DFT (PBEsol) gives monoclinic Li2MgCd3Sc2Te8 [C2] an energy of mixing ΔE_mix (reference states: LiCd2ScTe4 and LiMg2ScTe4, both in space group I-42m) of 0.295 meV per atom.
SevenNet-l3i5 (machine-learned potential) predicts that Zn substituting for Pd (12-fold site) in Pd7SnP2 [Fmmm] (1 in 21) has a substitution energy E_sub of 0.44 eV.
DFT (r2SCAN) predicts that a Cl(S) center in a sheet of Mg2Ga2S2Se3 (25% Cl) (remark: doubtful: the k-mesh, or the interpolation on it, may be too coarse) has a WF of 4.13 eV.
DFT (PBEsol) gives the tetragonal Zr2TaRh (110) surface [P4/mmm] (4.6 Å film) an E_surf of 1.85 J m-2.
PET-OMat-S (machine-learned potential) gives the tetragonal BaMn2Ge2 (100) surface [I4/mmm] (4.0 Å film) an E_surf of 0.95 J m-2.
BEEF-vdW gives orthorhombic CePdIn4 [Cmcm] a near-Fermi-level density of states (DOS, window half-width ≈ 0.4 eV) of 1.212 states/eV per atom and a maximum site-projected spin moment of 0.981 μ_B.
TM predicts that the tetragonal Mg2CdZn2Te5 (100) surface [I-4m2] (6.7 Å film) has an electron affinity (EA) of 3.59 eV.
SevenNet-0 (machine-learned potential) gives cubic AlIn3N4 [Pm-3m] a heat of formation of 0.03 eV per atom.